First-principles data

At the r2SCAN level, Y5InGa2 (I4/mcm) (remark: metallic, and in good metals electrons carry most of the heat) shows a ratio of bulk modulus to shear modulus of 1.55, a longitudinal wave speed cL of 4.57 km/s, a shear wave velocity of 2.69 km/s, an average acoustic velocity of 2.98 km/s, a Debye temp. of 295 K and a minimum lattice thermal conductivity κ_min of 0.61 W/(m·K).
At the r2SCAN level, BaInGa3 (I4mm) shows a density of states at the Fermi level of 0.30 per eV per atom.
At the r2SCAN level, Cs4Au7Sn2 (R-3m) shows a density of states at the Fermi level of 0.24 per eV per atom.
At the r2SCAN level, Ta4CS5 (C2/m) shows a main component Vzz of the EFG tensor at C of -0.95 ×10²¹ V/m² and an asymmetry parameter η of the C EFG tensor of 0.60.
At the r2SCAN+rVV10 level, K4Ce3PaS8 (R-3m) shows a Pa 5f orbital occupancy per atom of 1.8, a Pa 5f-band center vs. EF (occupied states) of -1.48 eV, a S 3p orbital occupancy per atom of 4.8 and a S 3p-band center vs. EF (occupied states) of -4.05 eV.
According to r2SCAN, TiCr4Al (F-43m) has an abs. cross section per particle volume (small sphere in water, 400–700 nm) of 11 μm²/μm³ and an abs. cross section per particle volume (small sphere in water, 700–1350 nm) of 2.7 μm²/μm³.
According to r2SCAN, Mg5Ag2In (I4/mcm) has a cell volume per atom of 21 Å3/atom.
According to r2SCAN, Y2Ge9 (Pmmn) has an average Bader volume per Y atom of 16.3 Å³ and an average Bader volume per Ge atom of 21.7 Å³.
According to r2SCAN, YSc2Ru3 (P4/mmm) has an abs. cross section per particle volume (small sphere in water, 400–700 nm) of 17 μm²/μm³ and an abs. cross section per particle volume (small sphere in water, 700–1350 nm) of 9.1 μm²/μm³.
According to r2SCAN+U, CaFeCmHfO6 (F-43m) has a m*_DOS (electrons) of 39 m_0, a conduction band effective density of states Nc at 300 K of 6e+21 cm⁻³, an energy offset of the next same-spin conduction band of 0.01 eV, a hole effective mass of 1.7 m_0, a mh* (DOS) of 5.3 m_0 and an effective density of states for holes at T = 300 K of 3e+20 cm⁻³.
At the r2SCAN+U shifted to the HSE06 gap level, MnScWO6 (P42nm) shows a threshold energy for direct absorption of 1 per micrometer of 2.82 eV, a computed excess of the optical onset over the energy gap of 0.03 eV, a threshold energy for direct absorption of 10 per micrometer of 2.92 eV, a direct contribution to the absorption coefficient at 589 nm of 0.00 per μm and a maximum theoretical PV efficiency for a 0.5-micrometer-thick absorber (direct absorption only) of 4.2 %.
According to r2SCAN+rVV10, RbPbGaTe3 (Cmcm) has a cell volume per atom of 36 Å3/atom.